DFT results

formula & case & theory & remark & result \\
\hline
transition state 1 of the Si(OH)$_2$F-OSi(OH)$_3$ + HF$_2$⁻ reaction in water (Si–O scission, cluster model of SiO$_2$) & 6 further explicit waters, etchant at 1 mol/L, associative path; at this point: Si-F forms and H transfer & B3LYP-D4/C-PCM & - & Si-O distance (bond to the leaving group) 1.636 Å; magnitude of the imaginary frequency 191 cm-1; Si-F distance (forming bond) 2.223 Å; angle between the forming bond and the bond to the leaving group 83 degrees \\
S substituting for Si at the (211) twin boundary in C11b WSi$_2$ & solute on the Si site 3.4 Å away from the interface plane, boundary area of 0.85 nm² per solute atom & r2SCAN & not checked against measurements & segregation energy from a substitutional site in bulk WSi2 (negative if bound) -0.20 eV \\